1. RbKAuAs (Amm2): r²SCAN total energy with respect to the P21/m structure 4.71 meV/atom